First-principles data

[r2SCAN+U] Tl2CuUBr8 (P2/m): n-type DOS effective mass = 3.8 m_0, effective density of states in the conduction band at 300 K = 1.8e+20 cm^-3, ΔE to next CB (same spin) = 0.36 eV, effective mass of a hole (m*_h) = 6.0 m_0, hole DOS mass m_dh = 7.9 m_0, VB effective density of states at 300 K = 5.6e+20 cm^-3
[r2SCAN+U] Mn2O7Si2 (Cmcm): n-type DOS effective mass = 3.7 m_0, effective density of states in the conduction band at 300 K = 1.8e+20 cm^-3, ΔE to next CB (same spin) = 0.15 eV, effective mass of a hole (m*_h) = 7.6 m_0, hole DOS mass m_dh = 10 m_0, VB effective density of states at 300 K = 7.9e+20 cm^-3